Task: estimate the r2SCAN+rVV10//rev-vdW-DF2 result for the reaction Ir(C2H4)2(acac)* → Ir(C2H4)(acac)* + C2H4* on Ir(211) precovered with 7.7 O per nm² (1.82 nm² cell, acac: acetylacetonate) (remark: the same calculation in rev-vdW-DF2 missed its lab check on clean surfaces' barriers; DFT didn't follow the whole path; the clean surface's value is doubtful; it binds differently on the clean surface).
Answer: energy of the transition state less that on the clean surface, both relative to the gas 1.74 eV

Task: estimate the r2SCAN+rVV10//rev-vdW-DF2 result for the reaction Ru(hfac)2(CO)2* → Ru(hfac)(CO)2* + hfac* on Ru(0001) precovered with 5.0 O per nm² (1.59 nm² cell, hfac: hexafluoroacetylacetonate) (remark: the same calculation in rev-vdW-DF2 missed its lab check on clean surfaces' barriers; the barrier may be too high, as the path starts above the reactants' lowest state; the clean surface was searched harder than the layer; DFT didn't follow the whole path; the clean surface's value is doubtful; it binds differently on the clean surface).
Answer: energy of the transition state less that on the clean surface, both relative to the gas 1.18 eV

Task: estimate the optB88-vdW//rev-vdW-DF2 result for the reaction Ni(acac)2* → Ni(acac)* + acac* on Ni/Si-terminated NiSi(111) precovered with 7.8 Ni per nm² (1.54 nm² cell, acac: acetylacetonate) (remark: the same calculation in rev-vdW-DF2 missed its lab check on clean surfaces' barriers; the surface itself rearranges; DFT didn't follow the whole path; the clean surface's value is doubtful; it binds differently on the clean surface).
Answer: energy of the transition state less that on the clean surface, both relative to the gas 0.37 eV

Q: What does r2SCAN+rVV10//rev-vdW-DF2 give for the reaction MoCp2Cl2* + H* → MoCpCl2* + CpH* on Mo(110) precovered with 11.4 H per nm² (surface cell area 1.75 nm²) (remark: the same calculation in rev-vdW-DF2 missed its lab check on clean surfaces' barriers; the clean surface was searched harder than the layer; only an estimate, as no saddle converged; it binds differently on the clean surface; the clean surface's cell may differ in width; the clean surface's value is doubtful)?
A: The energy of the transition state less that on the clean surface, both relative to the gas is 1.04 eV.

Q: What does RPBE//rev-vdW-DF2 give for the decomposition of CH3OH* into CH3O* and H* over Rh(111) with MeCp preadsorbed at 1.9 × 10¹⁴ cm⁻² (surface cell area 1.57 nm²) (remark: it binds differently on the clean surface; the clean surface's cell may differ in width)?
A: The energy of the transition state less that on the clean surface, both relative to the gas is 0.08 eV.

Q: What does optB88-vdW//rev-vdW-DF2 give for SiH3CH3(ads) → SiH2CH3(ads) + H(ads) on Si-terminated tetragonal MoSi2(112), PF3-precovered at 4.0 nm⁻² (surface cell area 1.24 nm²) (remark: the same calculation in rev-vdW-DF2 missed its lab check on clean surfaces' barriers; the layer has a lower arrangement that the search missed; the surface itself rearranges; counts from the reactant's rearranged layer; the top may be too high, as its layer is in a higher form than the reactant's; the search may have missed a lower arrangement of the layer; only an estimate, as no saddle converged; it binds differently on the clean surface)?
A: The energy of the transition state less that on the clean surface, both relative to the gas is 0.38 eV.

Task: estimate the rev-vdW-DF2 result for the reaction SiH3Cl* → SiH3* + Cl* on Si-terminated CoSi2(111) precovered with 3.4 acac per nm² (1.49 nm² cell, acac: acetylacetonate) (remark: this method missed its lab check on clean surfaces' barriers; the layer has a lower arrangement that the search missed; the surface itself rearranges; the layer rearranges into a higher form than its reference, and a lower one may exist; only an estimate, as no saddle converged; the clean surface's cell may differ in width; it binds differently on the clean surface).
Answer: energy of the transition state less that on the clean surface, both relative to the gas -0.05 eV